DFT results

HSE06@PBE gives SnSi5Ge6 in Cm (-1.2% uniaxial strain along [100]) a calculated smallest direct gap of 0.791 eV.
PET-OMat-S (machine-learned potential) predicts that rhombohedral Al<sub>2</sub>Ga<sub>3</sub>P<sub>3</sub>Sb<sub>2</sub> in R3m (remark: without LO-TO splitting) has a highest zone-center phonon frequency of 405 cm⁻¹.